Computed values

## otherwise clean Si(001)-2×1, with its top three layers of Ge, reaction Cl* + H* → HCl(g) (recombinative desorption) at neighbouring atoms of two dimers in one row (Ge-Cl and Ge-H), 2.36 nm² supercell
transition-state theory on RPBE//r²SCAN+rVV10 results
remark: r2SCAN+rVV10 missed its lab check on barriers; a state with two lone dangling bonds may have a lower, spin-polarized form; the products lie above the transition state
log10(k/s⁻¹) at 400 °C: 5.2
log10(k/s⁻¹) at 600 °C: 6.9
log10(k/s⁻¹) at 800 °C: 8.0
log10(k/s⁻¹) at 1000 °C: 8.8

## α-cristobalite SiO₂(101) surface with a single-silanol density of 4.9 nm⁻², reaction O-H* + BBr3 → O-BBr2* + HBr (first ligand exchange), 1.63 nm² supercell
transition-state theory on rev-vdW-DF2//r²SCAN+rVV10 results
remark: r2SCAN+rVV10 missed its lab check on barriers
base-10 logarithm of the rate constant (s⁻¹) at 400 °C, with the adsorbed state as the initial state: 10.8

## Si(100)-(2×1)-H with singly H-terminated dimer atoms, reaction Si-H* + SiH2I2 → Si-SiH2I* + HI (ligand exchange on a hydrogen-ended surface), 1.18 nm² supercell
transition-state theory on r²SCAN+rVV10 results
remark: not checked against measurements
base-10 logarithm of the rate constant (s⁻¹) at 300 °C, with the adsorbed state as the initial state: -0.2
base-10 logarithm of the rate constant (s⁻¹) at 400 °C, with the adsorbed state as the initial state: 1.8

## Si₀.₇₅Ge₀.₂₅(001)-2×1 with H surface coverage, in-plane lattice constant fixed to that of Si (ε = −1.0%), reaction Si3H8(g) + H* → SiH3* + Si2H6(g) (exchange with a surface group; the molecule's Si atom gives one of its own H atoms to the leaving group, and takes the surface's) at a surface Si atom, 2.36 nm² supercell
transition-state theory on rev-vdW-DF2//r²SCAN+rVV10 results
remark: not checked against measurements; one random arrangement of the alloy
base-10 logarithm of the rate constant (s⁻¹) at 800 °C, with the adsorbed state as the initial state: 5.0
base-10 logarithm of the rate constant (s⁻¹) at 1000 °C, with the adsorbed state as the initial state: 6.3